First-principles data

Compound; Symmetry; Method; Worst-axis resistivity scaling figure of merit ρ0 × λ [×10⁻¹⁶ Ω m²]
AgCuPt2; R3m; r²SCAN; 16.6
V2La2N3; C2/m; r²SCAN; 33.6